Within transition-state theory on optB88-vdW//r²SCAN+rVV10, the reaction O-H* + Hf(NMe2)4 → O-Hf(NMe2)3* + HNMe2 (Hf(NMe2)4 = tetrakis(dimethylamido)hafnium) at a full inhibitor layer of 1,2,4-triazole (bound by triazole + OH* → C2H2N3* + H2O; 4.2 per nm²), less one molecule per cell, on amorphous HfO2 with 6.7 OH per nm² (1.19 nm² cell, gas at 10 Pa) (remark: not checked against measurements; one patch of a glass that a learned potential made; the top may be a constrained point on the way into the layer; with estimated vibrations) is found to have a log10 of the net rate per site in s⁻¹ at 150 °C, ignoring competing reactions of -0.3.